First-principles data

La3CoAg [Pnma]
functional: r2SCAN
number of electrons in occupied 5d states per La atom: 2.3
centre of gravity of the occupied La 5d states with respect to the Fermi energy: -1.52 eV
number of electrons in occupied 4f states per La atom: 0.2
centre of gravity of the occupied La 4f states with respect to the Fermi energy: -1.50 eV
number of electrons in occupied 3d states per Co atom: 7.9
centre of gravity of the occupied Co 3d states with respect to the Fermi energy: -1.85 eV

C13H8Br2O [Ccc2, #37]
functional: r2SCAN+rVV10
number of electrons in occupied 4p states per Br atom: 5.0
normalized first moment of the occupied Br 4p projected density of states about the VBM: -1.93 eV